Calculated properties

PdPt2S4SeTe [P1, no. 1]
functional: r²SCAN+D3(BJ)
electronic density of states near the Fermi level (within about 0.4 eV): 0.260 states/eV per atom
maximum zone-centre phonon frequency ω_max of the modelled cell: 331.8 cm^-1
mixing energy relative to Pt3TeS4Se and Pd3TeS4Se in the R3 structure: 4.157 meV per atom

SSe3Si4Zr4 [I4mm, no. 107]
functional: DFT (LDA)
cell volume per atom: 17.3 A^3/atom